According to HISS, a regular Si–Si linkage near the (001) Si/SiO₂ interface (model #2) (z = 1.9 Å into Si, with z = 0 at interface 1) (remark: one site in one model; one charge is only metastable; the same calculation in HSE06 missed its lab check) has a thermodynamic charge-state transition energy (+2/+1) from the top of the silicon valence band of -0.09 eV, a thermodynamic charge-state transition energy (+2/0) from the top of the silicon valence band of -0.71 eV and a thermodynamic charge-state transition energy (+1/0) from the top of the silicon valence band of -1.33 eV.